DFT results

The (100) surface of Fe4Ni5 (I4/mmm) (11.3 Å film) was studied in DFT-r2SCAN, where its mean distance to the nearest neighbour equals 2.432 Å, its distance between the film's outermost nuclei equals 10.16 Å and its shortest distance between two atoms equals 2.385 Å.

A (10$\bar{1}$1) slab of hexagonal close-packed Ru (6.1-Å-thick slab) was studied in DFT-r2SCAN, where its mean distance to the nearest neighbour equals 2.559 Å, its distance between the film's outermost nuclei equals 4.276 Å and its shortest distance between two atoms equals 2.531 Å.

Within DFT-HSE06, a (100) slab of Sn$_{2}$BeMgAs$_{4}$ (I$\bar{4}$, no. 82) (14.4-Å-thick slab) is found to have a mean distance to the nearest neighbour of 2.409 Å, a distance between the film's outermost nuclei of 14.56 Å and a shortest distance between two atoms of 2.252 Å.

Within DFT-r2SCAN, a (11$\bar{2}$0) slab of SrAs (P$\bar{6}$m2, no. 187) (14.4-Å-thick slab) is found to have a mean distance to the nearest neighbour of 2.805 Å, a distance between the film's outermost nuclei of 11.97 Å and a shortest distance between two atoms of 2.499 Å.